Computed values

Si, substitutional C adjacent to Cl at an interstitial site, charge -1, Cs but nearly C3v symmetry, atom: the defect's Cl, with 1 Si and 1 C as neighbours by r²SCAN -> Einstein frequency along the stiffest axis (all other atoms fixed) 438 cm⁻¹, Einstein-oscillator wavenumber ν̃_E for one atom vibrating along its second-stiffest axis in an otherwise rigid lattice 92 cm⁻¹, single-atom vibrational frequency in the softest direction with all other atoms frozen 91 cm⁻¹
α-quartz SiO2 in P3221, C on Si's site next to interstitial Cu, charge +1, C2 symmetry, atom: the defect's C, with 4 O as neighbours by r²SCAN (remark: the structure may be metastable in r2SCAN) -> Einstein frequency along the stiffest axis (all other atoms fixed) 1033 cm⁻¹, Einstein-oscillator wavenumber ν̃_E for one atom vibrating along its second-stiffest axis in an otherwise rigid lattice 931 cm⁻¹, single-atom vibrational frequency in the softest direction with all other atoms frozen 836 cm⁻¹
4H-SiC, O-on-C substitution, 4H polytype, charge +2, C3v symmetry, atom: the defect's O, with 4 Si as neighbours by PBEsol at r2SCAN's lattice -> Einstein frequency along the stiffest axis (all other atoms fixed) 378 cm⁻¹
β-Si3N4, P-on-N substitution, charge +2, C3 symmetry, atom: the defect's P, with 1 N and 3 Si as neighbours by HSE06 at r2SCAN's lattice -> Einstein frequency along the stiffest axis (all other atoms fixed) 508 cm⁻¹
m-HfO2, Zr-on-Hf substitution adjacent to an O interstitial, charge +2, C1 symmetry, atom: the defect's O, with 2 O and 2 Hf as neighbours by RPBE at r2SCAN's lattice -> Einstein frequency along the stiffest axis (all other atoms fixed) 584 cm⁻¹
corundum (Al2O3), C-on-Al substitution, charge 0, C3 symmetry, atom: the defect's C, with 3 O as neighbours by r²SCAN -> Einstein frequency along the stiffest axis (all other atoms fixed) 934 cm⁻¹, Einstein-oscillator wavenumber ν̃_E for one atom vibrating along its second-stiffest axis in an otherwise rigid lattice 932 cm⁻¹, single-atom vibrational frequency in the softest direction with all other atoms frozen 581 cm⁻¹